Computed values

Formula & Space group & Functional & Result & experiment \\
\hline
BiSbO4 & No. 2 & Boltzmann equation in r2SCAN & ratio of coherence conductivity κc to total lattice thermal conductivity κL at room temperature (BTE with the r2SCAN functional) 17.59 %; r2SCAN Boltzmann-transport lattice thermal conductivity anisotropy (highest/lowest direction) at room temperature 1.34; lattice thermal conductivity along the least conductive direction at room temperature (BTE, r2SCAN) 2.27 W/(m·K); average phonon linewidth-to-frequency ratio at room temperature from the Boltzmann transport equation with r2SCAN 2.73 %; mean phonon thermal conductivity at room temperature calculated with the r2SCAN functional 2.7 W/(m·K) & - \\
CdZn4Te5 & No. 156 & Boltzmann equation in r2SCAN+rVV10 & ratio of coherence conductivity κc to total lattice thermal conductivity κL at room temperature (BTE with the r2SCAN functional) 3.00 %; r2SCAN Boltzmann-transport lattice thermal conductivity anisotropy (highest/lowest direction) at room temperature 1.75; lattice thermal conductivity along the least conductive direction at room temperature (BTE, r2SCAN) 3.95 W/(m·K); average phonon linewidth-to-frequency ratio at room temperature from the Boltzmann transport equation with r2SCAN 1.30 %; r2SCAN BTE lattice thermal conductivity at room temperature, averaged over x, y and z 5.92 W/(m·K) & - \\
CuInW2O8 & C2/c & Boltzmann equation in r2SCAN & ratio of coherence conductivity κc to total lattice thermal conductivity κL at room temperature (BTE with the r2SCAN functional) 12.25 %; r2SCAN Boltzmann-transport lattice thermal conductivity anisotropy (highest/lowest direction) at room temperature 2.14; lattice thermal conductivity along the least conductive direction at room temperature (BTE, r2SCAN) 2.32 W/(m·K); average phonon linewidth-to-frequency ratio at room temperature from the Boltzmann transport equation with r2SCAN 2.35 %; mean phonon thermal conductivity at room temperature calculated with the r2SCAN functional 3.37 W/(m·K) & - \\
Li2HfN2 & P-3m1 & Boltzmann equation in r2SCAN & ratio of coherence conductivity κc to total lattice thermal conductivity κL at room temperature (BTE with the r2SCAN functional) 2.40 %; r2SCAN Boltzmann-transport lattice thermal conductivity anisotropy (highest/lowest direction) at room temperature 2.39; lattice thermal conductivity along the least conductive direction at room temperature (BTE, r2SCAN) 6.80 W/(m·K); average phonon linewidth-to-frequency ratio at room temperature from the Boltzmann transport equation with r2SCAN 1.91 %; mean phonon thermal conductivity at room temperature calculated with the r2SCAN functional 13.1 W/(m·K) & - \\
Hg(OH)F & P212121 & Boltzmann equation in r2SCAN & ratio of coherence conductivity κc to total lattice thermal conductivity κL at room temperature (BTE with the r2SCAN functional) 12.05 %; r2SCAN Boltzmann-transport lattice thermal conductivity anisotropy (highest/lowest direction) at room temperature 4.07; lattice thermal conductivity along the least conductive direction at room temperature (BTE, r2SCAN) 0.99 W/(m·K); average phonon linewidth-to-frequency ratio at room temperature from the Boltzmann transport equation with r2SCAN 5.36 %; r2SCAN BTE lattice thermal conductivity at room temperature, averaged over x, y and z 2.24 W/(m·K) & - \\
scheelite-type ZrGeO4 & - & Boltzmann equation in r2SCAN & ratio of coherence conductivity κc to total lattice thermal conductivity κL at room temperature (BTE with the r2SCAN functional) 2.93 %; r2SCAN Boltzmann-transport lattice thermal conductivity anisotropy (highest/lowest direction) at room temperature 1.59; lattice thermal conductivity along the least conductive direction at room temperature (BTE, r2SCAN) 9.52 W/(m·K); mode-averaged phonon linewidth normalized by frequency at room temperature with the r2SCAN meta-GGA 1.1 %; r2SCAN BTE lattice thermal conductivity at room temperature, averaged over x, y and z 13.27 W/(m·K) & - \\
Mg4Te3Se & No. 115 & Boltzmann equation in r2SCAN+rVV10 & ratio of coherence conductivity κc to total lattice thermal conductivity κL at room temperature (BTE with the r2SCAN functional) 0.72 %; r2SCAN Boltzmann-transport lattice thermal conductivity anisotropy (highest/lowest direction) at room temperature 1.24; lattice thermal conductivity along the least conductive direction at room temperature (BTE, r2SCAN) 8.70 W/(m·K); average phonon linewidth-to-frequency ratio at room temperature from the Boltzmann transport equation with r2SCAN 0.78 %; r²SCAN+rVV10 κl,avg at room temperature 10.1 W/(m·K) & - \\
orthorhombic YF3 & Pnma & Boltzmann equation in r2SCAN & ratio of coherence conductivity κc to total lattice thermal conductivity κL at room temperature (BTE with the r2SCAN functional) 12.42 %; r2SCAN Boltzmann-transport lattice thermal conductivity anisotropy (highest/lowest direction) at room temperature 1.59; lattice thermal conductivity along the least conductive direction at room temperature (BTE, r2SCAN) 3.16 W/(m·K); average phonon linewidth-to-frequency ratio at room temperature from the Boltzmann transport equation with r2SCAN 2.54 %; r2SCAN BTE lattice thermal conductivity at room temperature, averaged over x, y and z 4.37 W/(m·K); r2SCAN orientationally averaged lattice thermal conductivity κ_lat for 20 nm grains at room temperature 2.73 W/(m·K) & - \\
HgCdTeSe & No. 160 & Boltzmann equation in r2SCAN+rVV10 & ratio of coherence conductivity κc to total lattice thermal conductivity κL at room temperature (BTE with the r2SCAN functional) 8.32 %; average phonon linewidth-to-frequency ratio at room temperature from the Boltzmann transport equation with r2SCAN 7.67 % & - \\
Nd2Mo4O15 & No. 2 & Boltzmann equation in r2SCAN & ratio of coherence conductivity κc to total lattice thermal conductivity κL at room temperature (BTE with the r2SCAN functional) 59.68 %; r2SCAN Boltzmann-transport lattice thermal conductivity anisotropy (highest/lowest direction) at room temperature 1.32; lattice thermal conductivity along the least conductive direction at room temperature (BTE, r2SCAN) 0.70 W/(m·K); average phonon linewidth-to-frequency ratio at room temperature from the Boltzmann transport equation with r2SCAN 6.59 %; mean phonon thermal conductivity at room temperature calculated with the r2SCAN functional 0.818 W/(m·K) & - \\
γ-Ca2GeO4 & - & Boltzmann equation in r2SCAN & ratio of coherence conductivity κc to total lattice thermal conductivity κL at room temperature (BTE with the r2SCAN functional) 5.38 %; r2SCAN Boltzmann-transport lattice thermal conductivity anisotropy (highest/lowest direction) at room temperature 1.57; lattice thermal conductivity along the least conductive direction at room temperature (BTE, r2SCAN) 5.12 W/(m·K); average phonon linewidth-to-frequency ratio at room temperature from the Boltzmann transport equation with r2SCAN 1.56 %; r2SCAN BTE lattice thermal conductivity at room temperature, averaged over x, y and z 7.04 W/(m·K) & Ca2GeO4 (cunyite, Pnma): thermal conductivity = 3 W/(m K) (298 K, Cr4+-doped laser crystal) \\
Sr6N3I2Br & No. 164 & Boltzmann equation in r2SCAN & ratio of coherence conductivity κc to total lattice thermal conductivity κL at room temperature (BTE with the r2SCAN functional) 6.90 %; r2SCAN Boltzmann-transport lattice thermal conductivity anisotropy (highest/lowest direction) at room temperature 1.96; lattice thermal conductivity along the least conductive direction at room temperature (BTE, r2SCAN) 1.72 W/(m·K); average phonon linewidth-to-frequency ratio at room temperature from the Boltzmann transport equation with r2SCAN 3.55 %; r2SCAN BTE lattice thermal conductivity at room temperature, averaged over x, y and z 2.82 W/(m·K); r2SCAN orientationally averaged lattice thermal conductivity κ_lat for 20 nm grains at room temperature 1.7 W/(m·K) & - \\
InAsSe & Pnma & Boltzmann equation in r2SCAN+rVV10 & ratio of coherence conductivity κc to total lattice thermal conductivity κL at room temperature (BTE with the r2SCAN functional) 1.00 %; r2SCAN Boltzmann-transport lattice thermal conductivity anisotropy (highest/lowest direction) at room temperature 11.78; lattice thermal conductivity along the least conductive direction at room temperature (BTE, r2SCAN) 0.93 W/(m·K); average phonon linewidth-to-frequency ratio at room temperature from the Boltzmann transport equation with r2SCAN 1.40 %; r²SCAN+rVV10 κl,avg at room temperature 5.3 W/(m·K) & - \\
Er2Te4O11 & C2/c & Boltzmann equation in r2SCAN & ratio of coherence conductivity κc to total lattice thermal conductivity κL at room temperature (BTE with the r2SCAN functional) 16.42 %; κph anisotropy (most conductive over least conductive direction) at room temperature in r2SCAN 2.6; lowest directional κL at room temperature (r2SCAN) 1.37 W/(m·K); mode-averaged phonon linewidth normalized by frequency at room temperature with the r2SCAN meta-GGA 2.4 %; r2SCAN BTE lattice thermal conductivity at room temperature, averaged over x, y and z 2.56 W/(m·K) & - \\
Ag2InGaTe4 & No. 82 & Boltzmann equation in r2SCAN+rVV10 & ratio of coherence conductivity κc to total lattice thermal conductivity κL at room temperature (BTE with the r2SCAN functional) 5.55 %; r2SCAN+rVV10 anisotropy ratio (max/min) of the lattice thermal conductivity at room temperature 1.06; κ_lat along the lowest-conductivity axis (T = 300 K, r2SCAN+rVV10) 1.42 W/(m·K); mean relative phonon linewidth at room temperature (dispersion-corrected r2SCAN) 4.2 %; r2SCAN BTE lattice thermal conductivity at room temperature, averaged over x, y and z 1.47 W/(m·K) & - \\
HgZnSn2As4 & No. 82 & Boltzmann equation in r2SCAN+rVV10 & ratio of coherence conductivity κc to total lattice thermal conductivity κL at room temperature (BTE with the r2SCAN functional) 1.74 %; average phonon linewidth-to-frequency ratio at room temperature from the Boltzmann transport equation with r2SCAN 1.36 % & - \\
Ga2BiP & I-42d & Boltzmann equation in r2SCAN+rVV10 & ratio of coherence conductivity κc to total lattice thermal conductivity κL at room temperature (BTE with the r2SCAN functional) 0.62 %; r2SCAN Boltzmann-transport lattice thermal conductivity anisotropy (highest/lowest direction) at room temperature 1.21; lattice thermal conductivity along the least conductive direction at room temperature (BTE, r2SCAN) 10.81 W/(m·K); average phonon linewidth-to-frequency ratio at room temperature from the Boltzmann transport equation with r2SCAN 0.45 %; r²SCAN+rVV10 κl,avg at room temperature 12.3 W/(m·K) & - \\
Sb2Te3 & No. 166 & Boltzmann equation in r2SCAN+rVV10 & ratio of coherence conductivity κc to total lattice thermal conductivity κL at room temperature (BTE with the r2SCAN functional) 10.00 %; r2SCAN Boltzmann-transport lattice thermal conductivity anisotropy (highest/lowest direction) at room temperature 2.88; lattice thermal conductivity along the least conductive direction at room temperature (BTE, r2SCAN) 0.71 W/(m·K); average phonon linewidth-to-frequency ratio at room temperature from the Boltzmann transport equation with r2SCAN 3.20 %; r²SCAN+rVV10 κl,avg at room temperature 1.6 W/(m·K) & thermal conductivity = 2.5 W/(m K) \\
AgZn2GaSe4 & No. 121 & Boltzmann equation in r2SCAN & ratio of coherence conductivity κc to total lattice thermal conductivity κL at room temperature (BTE with the r2SCAN functional) 4.00 %; r2SCAN Boltzmann-transport lattice thermal conductivity anisotropy (highest/lowest direction) at room temperature 1.07; lattice thermal conductivity along the least conductive direction at room temperature (BTE, r2SCAN) 2.80 W/(m·K); average phonon linewidth-to-frequency ratio at room temperature from the Boltzmann transport equation with r2SCAN 2.10 %; mean phonon thermal conductivity at room temperature calculated with the r2SCAN functional 2.93 W/(m·K) & - \\
MgCN2 & No. 166 & Boltzmann equation in r2SCAN & ratio of coherence conductivity κc to total lattice thermal conductivity κL at room temperature (BTE with the r2SCAN functional) 1.05 %; r2SCAN Boltzmann-transport lattice thermal conductivity anisotropy (highest/lowest direction) at room temperature 1.17; lattice thermal conductivity along the least conductive direction at room temperature (BTE, r2SCAN) 22.89 W/(m·K); average phonon linewidth-to-frequency ratio at room temperature from the Boltzmann transport equation with r2SCAN 1.11 %; mean phonon thermal conductivity at room temperature calculated with the r2SCAN functional 24.19 W/(m·K) & - \\
BaIn4Se7 & Pmn21 & Boltzmann equation in r2SCAN+rVV10 & ratio of coherence conductivity κc to total lattice thermal conductivity κL at room temperature (BTE with the r2SCAN functional) 31.80 %; r2SCAN Boltzmann-transport lattice thermal conductivity anisotropy (highest/lowest direction) at room temperature 1.36; lattice thermal conductivity along the least conductive direction at room temperature (BTE, r2SCAN) 0.34 W/(m·K); average phonon linewidth-to-frequency ratio at room temperature from the Boltzmann transport equation with r2SCAN 3.63 %; r2SCAN BTE lattice thermal conductivity at room temperature, averaged over x, y and z 0.42 W/(m·K) & - \\
X2-Lu2SiO5 & - & Boltzmann equation in r2SCAN & ratio of coherence conductivity κc to total lattice thermal conductivity κL at room temperature (BTE with the r2SCAN functional) 10.96 %; r2SCAN Boltzmann-transport lattice thermal conductivity anisotropy (highest/lowest direction) at room temperature 1.16; lowest directional κL at room temperature (r2SCAN) 3.20 W/(m·K); average phonon linewidth-to-frequency ratio at room temperature from the Boltzmann transport equation with r2SCAN 1.83 %; r2SCAN BTE lattice thermal conductivity at room temperature, averaged over x, y and z 3.53 W/(m·K) & thermal conductivity = 5.3 W/(m K) (monoclinic C, single crystal) \\
Ba3Ta2O7 & I4/mmm & Boltzmann equation in r2SCAN & ratio of coherence conductivity κc to total lattice thermal conductivity κL at room temperature (BTE with the r2SCAN functional) 2.73 %; mode-averaged phonon linewidth normalized by frequency at room temperature with the r2SCAN meta-GGA 1.4 % & - \\
TiFeCoAl & No. 216 & Boltzmann equation in r2SCAN & ratio of coherence conductivity κc to total lattice thermal conductivity κL at room temperature (BTE with the r2SCAN functional) 0.00 %; r2SCAN Boltzmann-transport lattice thermal conductivity anisotropy (highest/lowest direction) at room temperature 1.00; lattice thermal conductivity along the least conductive direction at room temperature (BTE, r2SCAN) 71.97 W/(m·K); average phonon linewidth-to-frequency ratio at room temperature from the Boltzmann transport equation with r2SCAN 0.20 %; mean phonon thermal conductivity at room temperature calculated with the r2SCAN functional 71.97 W/(m·K) & - \\
SrMg2N2 & No. 164 & Boltzmann equation in r2SCAN & ratio of coherence conductivity κc to total lattice thermal conductivity κL at room temperature (BTE with the r2SCAN functional) 1.79 %; r2SCAN Boltzmann-transport lattice thermal conductivity anisotropy (highest/lowest direction) at room temperature 1.51; lattice thermal conductivity along the least conductive direction at room temperature (BTE, r2SCAN) 7.98 W/(m·K); average phonon linewidth-to-frequency ratio at room temperature from the Boltzmann transport equation with r2SCAN 1.64 %; r2SCAN BTE lattice thermal conductivity at room temperature, averaged over x, y and z 10.71 W/(m·K); r2SCAN orientationally averaged lattice thermal conductivity κ_lat for 50 nm grains at room temperature 5.6 W/(m·K) & - \\
CaBiO3 & R3 & Boltzmann equation in r2SCAN & ratio of coherence conductivity κc to total lattice thermal conductivity κL at room temperature (BTE with the r2SCAN functional) 12.00 %; r2SCAN Boltzmann-transport lattice thermal conductivity anisotropy (highest/lowest direction) at room temperature 1.15; lattice thermal conductivity along the least conductive direction at room temperature (BTE, r2SCAN) 3.31 W/(m·K); average phonon linewidth-to-frequency ratio at room temperature from the Boltzmann transport equation with r2SCAN 3.50 %; mean phonon thermal conductivity at room temperature calculated with the r2SCAN functional 3.64 W/(m·K) & - \\
chalcopyrite ZnSiP2 & No. 122 & Boltzmann equation in r2SCAN & ratio of coherence conductivity κc to total lattice thermal conductivity κL at room temperature (BTE with the r2SCAN functional) 0.58 %; r2SCAN Boltzmann-transport lattice thermal conductivity anisotropy (highest/lowest direction) at room temperature 1.01; lattice thermal conductivity along the least conductive direction at room temperature (BTE, r2SCAN) 27.68 W/(m·K); average phonon linewidth-to-frequency ratio at room temperature from the Boltzmann transport equation with r2SCAN 0.62 %; mean phonon thermal conductivity at room temperature calculated with the r2SCAN functional 27.7 W/(m·K) & - \\
Ra8In8O19 & Cm & Boltzmann equation in r2SCAN & ratio of coherence conductivity κc to total lattice thermal conductivity κL at room temperature (BTE with the r2SCAN functional) 27.12 %; r2SCAN Boltzmann-transport lattice thermal conductivity anisotropy (highest/lowest direction) at room temperature 1.53; lattice thermal conductivity along the least conductive direction at room temperature (BTE, r2SCAN) 1.19 W/(m·K); average phonon linewidth-to-frequency ratio at room temperature from the Boltzmann transport equation with r2SCAN 4.32 %; mean phonon thermal conductivity at room temperature calculated with the r2SCAN functional 1.5 W/(m·K) & - \\
Ag2MgSiTe4 & I-42m & Boltzmann equation in r2SCAN & ratio of coherence conductivity κc to total lattice thermal conductivity κL at room temperature (BTE with the r2SCAN functional) 7.48 %; r2SCAN Boltzmann-transport lattice thermal conductivity anisotropy (highest/lowest direction) at room temperature 1.39; lattice thermal conductivity along the least conductive direction at room temperature (BTE, r2SCAN) 0.95 W/(m·K); mode-averaged phonon linewidth normalized by frequency at room temperature with the r2SCAN meta-GGA 3.9 %; r2SCAN BTE lattice thermal conductivity at room temperature, averaged over x, y and z 1.20 W/(m·K) & - \\
Ba2IrO5 & No. 62 & Boltzmann equation in r2SCAN & ratio of coherence conductivity κc to total lattice thermal conductivity κL at room temperature (BTE with the r2SCAN functional) 18.84 %; mode-averaged phonon linewidth normalized by frequency at room temperature with the r2SCAN meta-GGA 2.9 % & - \\
Mg2ZnSe2S & No. 36 & Boltzmann equation in r2SCAN & ratio of coherence conductivity κc to total lattice thermal conductivity κL at room temperature (BTE with the r2SCAN functional) 1.00 %; κph anisotropy (most conductive over least conductive direction) at room temperature in r2SCAN 1.13; lowest directional κL at room temperature (r2SCAN) 9.80 W/(m·K); mode-averaged phonon linewidth normalized by frequency at room temperature with the r2SCAN meta-GGA 1.1 %; r2SCAN BTE lattice thermal conductivity at room temperature, averaged over x, y and z 10.56 W/(m·K) & - \\
BaIn2As2 & No. 10 & Boltzmann equation in r2SCAN & ratio of coherence conductivity κc to total lattice thermal conductivity κL at room temperature (BTE with the r2SCAN functional) 5.36 %; r2SCAN Boltzmann-transport lattice thermal conductivity anisotropy (highest/lowest direction) at room temperature 1.71; lattice thermal conductivity along the least conductive direction at room temperature (BTE, r2SCAN) 1.92 W/(m·K); average phonon linewidth-to-frequency ratio at room temperature from the Boltzmann transport equation with r2SCAN 1.23 %; r2SCAN BTE lattice thermal conductivity at room temperature, averaged over x, y and z 2.57 W/(m·K) & - \\